DFT results

With r2SCAN, we obtain for TiVO4 [Cm, No. 8] a mean distance from V to its 5 nearest neighbours of 1.905 Å.